DFT results

With DFT-r2SCAN, we obtain for the Al_Zn–v_Zn center in B4 zinc oxide (net charge -1 e) (remark: such values missed their lab check, which had only other elements) an initial-state E_B(defective) − E_B(pristine) for Zn 2p, averaged over 2 atoms 2.7 Å from the defect center of -0.42 eV, a Zn 2p XPS binding energy shift from the pristine host (initial-state approximation, one atom 2.8 Å away from the defect center) of -0.43 eV, a Zn 2p XPS binding energy shift from the pristine host (initial-state approximation, one atom 3.5 Å away from the defect center) of -0.64 eV, a Zn 2p XPS binding energy shift from the pristine host (initial-state approximation, one atom 3.6 Å away from the defect center) of -0.65 eV, a Zn 2p BE(defective) − BE(pristine), initial state only, 2-atom mean for the lower-valued of 2 kinds of site at 4.2 Å from the defect centre of -0.66 eV and a Zn 2p BE(defective) − BE(pristine), initial state only, single atom, higher-valued of 2 kinds of site at 4.2 Å from the defect centre of -0.05 eV.